First-principles data

La2FeAlO6 in R-3 (+1.2% uniaxial strain along [1-100]) was studied in PET-OMat-S (machine-learned potential), where its energy relative to the unstrained cell equals -2.082 meV/atom and its uniaxial stress, positive in tension equals 0.785 GPa.

GeNiPt in Pm, monoclinic (-1.6% biaxial strain in the (010) plane) was studied in PET-OMat-S (machine-learned potential), where its energy relative to the unstrained cell equals 2.352 meV/atom and its mean in-plane stress, positive in tension equals -1.755 GPa.

Within GGA-PBE, ordered PbS0.5Se0.25Te0.25 in R3m, rhombohedral (-3% biaxial strain in the (0001) plane, other dimensions held) is found to have an energy relative to the unstrained cell of 19.34 meV/atom and a mean in-plane stress, positive in tension of -3.658 GPa.

Within PET-OMAD-S+D3(BJ) (machine-learned potential), ordered W0.5Mo0.5S2 in Cm, monoclinic (-3.6% biaxial strain in the (100) plane) is found to have an energy relative to the unstrained cell of 45.73 meV/atom and a mean in-plane stress, positive in tension of -13.13 GPa.